Calculated properties

[GGA-PBEsol] CeP2Rh2 [No. 129]: lattice parameter a = 4.109 angstrom, c lattice constant = 9.414 angstrom, calculated density = 8.524 g/cm³, average nearest-neighbour interatomic distance = 2.495 angstrom
[PBE+D3(BJ)] VPtTe4 [P2/m]: lattice parameter a = 5.637 angstrom, b-axis length = 3.838 angstrom, c lattice constant = 6.849 angstrom, calculated density = 8.477 g/cm³, average nearest-neighbour interatomic distance = 2.694 angstrom, ∠(a, c) of the conventional cell = 90.74 degrees